{"compound": "Ca4TeSe3", "space_group": "Pm-3m", "method": "r2SCAN meta-GGA", "calculated VBM–CBM gap [eV]": 2.3}
{"compound": "tetragonal AlIn2Y", "space_group": "P4/mmm, no. 123", "method": "r2SCAN meta-GGA", "room-temperature resistivity [micro-ohm cm]": 13}
{"compound": "ScGaAl2N4", "space_group": "Cm", "method": "mBJ", "calculated VBM–CBM gap [eV]": 4.2}
{"compound": "NaFeSe3", "space_group": "R-3", "method": "GGA-PBEsol", "formation energy from the elements [eV/atom]": -0.4}